First-principles data

Al(C2H5)F2* → Al(C2H5)F* + F* on the Al-terminated D0₂₃ ZrAl3(110) surface by harmonic transition-state theory on optB88-vdW//rev-vdW-DF2 (remark: the same calculation in rev-vdW-DF2 missed its lab check on barriers) -> log10 k_fwd (s⁻¹) at 200 °C 8.1, log10 k_fwd (s⁻¹) at 300 °C 9.0, log10 k_fwd (s⁻¹) at 400 °C 9.6, log10 of the reverse reaction rate per site in s⁻¹ at unit coverages and 300 °C 11.0, common logarithm of the reaction probability per molecule striking the surface from the gas at 300 °C 0.0
conversion of RuCl2(CO)3* + Al* to RuCl(CO)3* + AlCl* over RuAl(110) with a mixed Al–Ru termination by harmonic transition-state theory on r²SCAN+rVV10//rev-vdW-DF2 (remark: the same calculation in rev-vdW-DF2 missed its lab check on barriers; the slab's lower magnetic state isn't used) -> log10 of the forward rate constant in s⁻¹ at 200 °C, per site at unit coverages 6.7, log10 of the forward rate constant in s⁻¹ at 300 °C, per site at unit coverages 7.8, log10 of the forward rate constant in s⁻¹ at 400 °C, per site at unit coverages 8.6, log10 of the reverse reaction rate per site in s⁻¹ at unit coverages and 300 °C -2.8
the reaction NH2* + O* → NH* + OH* on Rh(100) by harmonic transition-state theory on optB88-vdW//rev-vdW-DF2 (remark: the same calculation in rev-vdW-DF2 missed its lab check on barriers; the barrier may be too low, as DFT didn't follow the whole path) -> log10 of the forward rate constant in s⁻¹ at 200 °C, per site at unit coverages 7.5, log10 of the forward rate constant in s⁻¹ at 300 °C, per site at unit coverages 8.3, log10 of the forward rate constant in s⁻¹ at 400 °C, per site at unit coverages 8.9, log10 of the reverse reaction rate per site in s⁻¹ at unit coverages and 300 °C 6.9
reaction Ru(EtCp)(dmpd)* → Ru(EtCp)* + dmpd* on Ru(0001) precovered with 7.5 NH per nm², 1.59 nm² cell, dmpd: 2,4-dimethylpentadienyl by harmonic transition-state theory on rev-vdW-DF2 (remark: this method missed its lab check on clean surfaces' barriers; the layer has a lower arrangement that the search missed; DFT didn't follow the whole path; may be too fast, as any rise to the separated fragments isn't counted) -> log10 k_fwd (s⁻¹) at 200 °C -7.1, log10 k_fwd (s⁻¹) at 300 °C -3.7, log10 k_fwd (s⁻¹) at 400 °C -1.3, log10 γ (reaction probability per gas-phase collision with the surface, no blocking by the layer, 300 °C) -14.5
H2O* + O* → 2 OH* on the Al-terminated NiAl(100) surface by harmonic transition-state theory on rev-vdW-DF2 (remark: this method missed its lab check on barriers; no saddle, as the path falls straight to the products) -> log10 of the forward rate constant in s⁻¹ at 200 °C, per site at unit coverages 12.4, log10 of the forward rate constant in s⁻¹ at 300 °C, per site at unit coverages 12.5, log10 of the forward rate constant in s⁻¹ at 400 °C, per site at unit coverages 12.6, log10 of the reverse reaction rate per site in s⁻¹ at unit coverages and 300 °C 3.7
the reaction Ni(iPr-amd)2* → Ni(CH3CH(CH3)NC(CH2)NCH(CH3)CH3)(iPr-amd)* + H* on Ni/Si-terminated NiSi(111) precovered with 2.6 H per nm², 1.54 nm² cell, iPr-amd: N,N'-diisopropylacetamidinate by harmonic transition-state theory on optB88-vdW//rev-vdW-DF2 (remark: the same calculation in rev-vdW-DF2 missed its lab check on clean surfaces' barriers; the layer rearranges into a higher form than its reference, and a lower one may exist; the barrier may be far too high, as the path may not begin at the reactant's lowest pose; may be too fast, as any rise to the separated fragments isn't counted) -> log10 k_fwd (s⁻¹) at 200 °C -4.1, log10 k_fwd (s⁻¹) at 300 °C -1.1, log10 k_fwd (s⁻¹) at 400 °C 0.9
dissociation of adsorbed Me-amd into CH3NC(CH3)NCH2* and H* on Cu(111), Me-amd: N,N'-dimethylacetamidinate by harmonic transition-state theory on rev-vdW-DF2 (remark: this method missed its lab check on barriers) -> log10 k_fwd (s⁻¹) at 200 °C 1.4, log10 k_fwd (s⁻¹) at 300 °C 3.4, log10 k_fwd (s⁻¹) at 400 °C 4.8, log10 of the reverse reaction rate per site in s⁻¹ at unit coverages and 300 °C 8.0
the reaction AlH3(N(CH3)3)* → AlH3* + N(CH3)3* on Al/Ir-terminated IrAl(110) precovered with 15.6 Ir per nm², 1.02 nm² cell by harmonic transition-state theory on optB88-vdW//rev-vdW-DF2 (remark: the same calculation in rev-vdW-DF2 missed its lab check on clean surfaces' barriers; a bond is so stretched that an adsorbate may be little more than its pieces; an adsorbed state may be short-lived; it may split as it lands; no saddle, and the path may rise further; may be too fast, as any rise to the separated fragments isn't counted) -> log10 k_fwd (s⁻¹) at 200 °C -5.2, log10 k_fwd (s⁻¹) at 300 °C -1.9, log10 k_fwd (s⁻¹) at 400 °C 0.4
reaction Hf(NH3)Cp2Cl* → Hf(NH3)Cp2* + Cl* on Hf/N-terminated HfN(100) by harmonic transition-state theory on rev-vdW-DF2 (remark: this method missed its lab check on barriers) -> log10 k_fwd (s⁻¹) at 200 °C 7.7, log10 k_fwd (s⁻¹) at 300 °C 8.6, log10 k_fwd (s⁻¹) at 400 °C 9.3, log10 of the reverse reaction rate per site in s⁻¹ at unit coverages and 300 °C 0.1
CCHCHCHCC* → CCCHCHCC* + H* on the Si/Ti-terminated C54-TiSi2(131) surface (lattice parameters a < b < c) by harmonic transition-state theory on rev-vdW-DF2 (remark: this method missed its lab check on barriers; the surface itself rearranges; a much lower path may exist) -> log10 k_fwd (s⁻¹) at 200 °C -0.4, log10 k_fwd (s⁻¹) at 300 °C 2.0, log10 k_fwd (s⁻¹) at 400 °C 3.7, log10 of the reverse reaction rate per site in s⁻¹ at unit coverages and 300 °C 2.9
reaction N2H4* → 2 NH2* on Mo(110) precovered with 1.1 PhMe per nm², 1.75 nm² cell by harmonic transition-state theory on optB88-vdW//rev-vdW-DF2 (remark: the same calculation in rev-vdW-DF2 missed its lab check on clean surfaces' barriers) -> log10 k_fwd (s⁻¹) at 200 °C 11.7, log10 k_fwd (s⁻¹) at 300 °C 12.0, log10 k_fwd (s⁻¹) at 400 °C 12.3, log10 of the reverse reaction rate per site in s⁻¹ at unit coverages and 300 °C -13.0
reaction CoCp(CO)2* → Co(CO)2* + (Cp)* on Co/Si-terminated CoSi(100) precovered with 1.9 (Cp) per nm², 1.56 nm² cell by harmonic transition-state theory on RPBE//rev-vdW-DF2 (remark: an adsorbed state may be short-lived; the barrier may be far too high, as the path may not begin at the reactant's lowest pose; may be too fast, as any rise to the separated fragments isn't counted) -> log10 k_fwd (s⁻¹) at 200 °C 4.8, log10 k_fwd (s⁻¹) at 300 °C 6.5, log10 k_fwd (s⁻¹) at 400 °C 7.6
reaction Ir(C2H4)2(acac)* → Ir(C2H4)(acac)* + C2H4* on Ir(211) precovered with 2.2 B per nm², 1.82 nm² cell, acac: acetylacetonate by harmonic transition-state theory on r²SCAN+rVV10//rev-vdW-DF2 (remark: the same calculation in rev-vdW-DF2 missed its lab check on clean surfaces' barriers; it may split as it lands; DFT didn't follow the whole path; may be too fast, as any rise to the separated fragments isn't counted) -> log10 k_fwd (s⁻¹) at 200 °C 10.1, log10 k_fwd (s⁻¹) at 300 °C 10.7, log10 k_fwd (s⁻¹) at 400 °C 11.1
elementary step Al(C2H5)3I(ads) + Cu(ads) → Al(C2H5)2I(ads) + Cu(C2H5)(ads) on η2-CuAl(001) (Al/Cu termination, axes b < c < a) by harmonic transition-state theory on r²SCAN+rVV10//rev-vdW-DF2 (remark: the same calculation in rev-vdW-DF2 missed its lab check on barriers; the path's real top is probably higher; only an estimate, as no saddle converged) -> log10 of the forward rate constant in s⁻¹ at 200 °C, per site at unit coverages 5.6, log10 of the forward rate constant in s⁻¹ at 300 °C, per site at unit coverages 6.9, log10 of the forward rate constant in s⁻¹ at 400 °C, per site at unit coverages 7.7, log10 of the reverse reaction rate per site in s⁻¹ at unit coverages and 300 °C -2.5
SiI2-elimination step cyclo[CH(SiI2)CHCHCHCH]* → (Cp)* + SiI2* on a Mo/Si-terminated tetragonal MoSi2(110) slab by harmonic transition-state theory on RPBE//rev-vdW-DF2 -> log10 k_fwd (s⁻¹) at 200 °C 3.2, log10 k_fwd (s⁻¹) at 300 °C 5.1, log10 k_fwd (s⁻¹) at 400 °C 6.4, log10 of the reverse reaction rate per site in s⁻¹ at unit coverages and 300 °C 8.5
surface reaction cyclo[CCHCHCHCHCH]* → cyclo[CCCHCHCHCH]* + H* over the Si-terminated (110) plane of Mo5Si3 by harmonic transition-state theory on optB88-vdW//rev-vdW-DF2 (remark: the same calculation in rev-vdW-DF2 missed its lab check on barriers) -> log10 k_fwd (s⁻¹) at 200 °C 4.5, log10 k_fwd (s⁻¹) at 300 °C 5.9, log10 k_fwd (s⁻¹) at 400 °C 6.9, log10 of the reverse reaction rate per site in s⁻¹ at unit coverages and 300 °C 1.2
CH3CHCH2* → CH2CHCH2* + H* on Si-terminated PtSi(011) (b < a < c) with 12.7 Pt nm⁻² preadsorbed, 1.58 nm² cell by harmonic transition-state theory on RPBE//rev-vdW-DF2 (remark: the surface itself rearranges; the layer rearranges into a lower form than its reference; the layer has a lower arrangement that the search missed; counts from the reactant's rearranged layer; the layer is metastable) -> log10 k_fwd (s⁻¹) at 200 °C 5.7, log10 k_fwd (s⁻¹) at 300 °C 6.9, log10 k_fwd (s⁻¹) at 400 °C 7.8
SiH2Cl2* dissociation into SiH2Cl* and Cl* on Si-terminated TaSi2(10-12) with 15.7 preadsorbed F atoms per nm², 1.53 nm² cell by harmonic transition-state theory on optB88-vdW//rev-vdW-DF2 (remark: the same calculation in rev-vdW-DF2 missed its lab check on clean surfaces' barriers; the surface itself rearranges; the layer rearranges into a lower form than its reference; it may split as it lands; the layer has a lower arrangement that the search missed; counts from the reactant's rearranged layer; the top may be too high, as its layer is in a higher form than the reactant's; the search may have missed a lower arrangement of the layer; may include a further rebuilding of the surface) -> log10 k_fwd (s⁻¹) at 200 °C -21.0, log10 k_fwd (s⁻¹) at 300 °C -15.3, log10 k_fwd (s⁻¹) at 400 °C -11.3
reaction Al(N(CH3)2)2(Me-amd)* → Al(N(CH3)2)2* + Me-amd* on Al/Cu-terminated θ-CuAl2(101), Me-amd: N,N'-dimethylacetamidinate by harmonic transition-state theory on optB88-vdW//rev-vdW-DF2 (remark: the same calculation in rev-vdW-DF2 missed its lab check on barriers; the surface itself rearranges) -> log10 k_fwd (s⁻¹) at 200 °C 8.2, log10 k_fwd (s⁻¹) at 300 °C 9.3, log10 k_fwd (s⁻¹) at 400 °C 10.1, log10 of the reverse reaction rate per site in s⁻¹ at unit coverages and 300 °C 10.6, common logarithm of the reaction probability per molecule striking the surface from the gas at 300 °C 0.0
reaction NH* → H* + N* on Al/Co-terminated CoAl(110) precovered with 6.6 Al(CH3) per nm², 0.91 nm² cell by harmonic transition-state theory on RPBE//rev-vdW-DF2 (remark: an adsorbed state may be short-lived; the barrier may be too high, as the path starts above the reactants' lowest state; the layer rearranges into a higher form than its reference, and a lower one may exist) -> log10 k_fwd (s⁻¹) at 200 °C -7.2, log10 k_fwd (s⁻¹) at 300 °C -3.6, log10 k_fwd (s⁻¹) at 400 °C -1.0
CCHCHCHCC* → CCHCHCHC* + C* on Pt(111) by harmonic transition-state theory on rev-vdW-DF2 (remark: this method missed its lab check on barriers) -> log10 k_fwd (s⁻¹) at 200 °C 1.0, log10 k_fwd (s⁻¹) at 300 °C 3.1, log10 k_fwd (s⁻¹) at 400 °C 4.6, log10 of the reverse reaction rate per site in s⁻¹ at unit coverages and 300 °C -1.1
dissociation of adsorbed CH3CH(CH3)NCHCH3 into CH3CH(CH3)NCCH3* and H* on Al-terminated Ni2Al3(10-11) by harmonic transition-state theory on rev-vdW-DF2 (remark: this method missed its lab check on barriers) -> log10 k_fwd (s⁻¹) at 200 °C 9.2, log10 k_fwd (s⁻¹) at 300 °C 10.0, log10 k_fwd (s⁻¹) at 400 °C 10.5, log10 of the reverse reaction rate per site in s⁻¹ at unit coverages and 300 °C 9.4, common logarithm of the reaction probability per molecule striking the surface from the gas at 300 °C 0.0
dissociation of Co(CO)3(NO)* into Co(CO)3* and NO* on the Si-terminated CoSi2(111) slab precovered by CO at 3.6 per nm², 1.12 nm² cell by harmonic transition-state theory on r²SCAN+rVV10//rev-vdW-DF2 (remark: the same calculation in rev-vdW-DF2 missed its lab check on clean surfaces' barriers; the path may rise further; only an estimate, as no saddle converged; may be too fast, as any rise to the separated fragments isn't counted) -> log10 k_fwd (s⁻¹) at 200 °C -0.6, log10 k_fwd (s⁻¹) at 300 °C 1.7, log10 k_fwd (s⁻¹) at 400 °C 3.3